Computed values

formula & space group & case & observed & method & computed band gap [eV] \\
\hline
TiSi5N8 & R-3m & - & - & r2SCAN & 1.3 \\
TaNbS5 & I4mm & at 3 GPa & - & PBEsol & 0.0 \\
Ni12LiAl3 & P4/mmm & - & - & PBE & 0.0 \\
HfZr3Nb2N6 & P3m1 & +1% biaxial strain in the (0001) plane & - & PBE & 0.0 \\
anatase TiO2 & I41/amd & at 4.5 GPa & TiO2 (anatase, I41/amd) at ambient pressure: band gap 3.2 eV & PBE & 2.1 \\
Cd4HgS5 & Imm2 & - & - & HSE06@PBE & 1.7 \\
MgCdZn2O4 & Amm2 & +1.5% uniaxial strain along [010] & - & PBE & 0.7 \\
MoReS2Se2 & P-6m2 & -0.75% uniaxial strain along [11-20] & - & rev-vdW-DF2 & 0.0 \\